{"compound": "tellurantimony (Sb2Te3)", "system": "Cd substitutional on Sb, 1/14 substitution", "method": "PBEsol+D3(BJ)", "remark": "doubtful: it includes the strain energy of another functional's geometry", "substitutional energy [eV]": -0.08}
{"compound": "tetragonal RuNi", "space_group": "P4/mmm, No. 123", "system": "(101) face, 8.5 Å thick layer", "method": "PBE", "vacuum work function [eV]": 5.13}